Computed values

Formula, System, Method, Remark, Si-F distance at the transition state (a bond that the reaction forms) [Å], "O-H distance at the transition state (a bond that the reaction forms, shorter of two) [Å]", "O-H distance at the transition state (a bond that the reaction forms, longer of two) [Å]", Fluorine–hydrogen separation in the transition state for the bond that breaks [Å], Oxygen–hydrogen separation in the transition state for the bond that breaks [Å], Silicon–oxygen separation in the transition state for the bond that breaks [Å]
SiO2(101) surface in the α-cristobalite phase with a silanol number of 4.9 OH/nm² (single silanols), "etch step (*O)3Si(CF3) + HF(g) + H2O(g) → (*O)2SiF(CF3) + *OH + H2O(g) (HF breaking the Si-O back bond, with H2O as the proton's relay), simulation box with 1.63 nm² in-plane area", r²SCAN+rVV10, the saddle may be that of another motion, 1.58, 0.96, 0.96, 4.20, 2.25, 3.01